Calculations on Co1 La2 Mg1 Sr1 in P4/mmm, tetragonal with DFT-r2SCAN yield a real relative permittivity (n² − k²) at 633 nm of -4.2 and an imaginary part of the dielectric function at 633 nm of 15.

Calculations on Y2Zn2Sn in Cmmm with DFT-r2SCAN yield a partial DOS of Y 4d states at E_F per eV and Y atom of 1.19, a partial DOS of Zn 3d states at E_F per eV and Zn atom of 0.019, a partial DOS of Sn 5s states at E_F per eV and Sn atom of 0.016 and a partial DOS of Sn 5p states at E_F per eV and Sn atom of 0.32.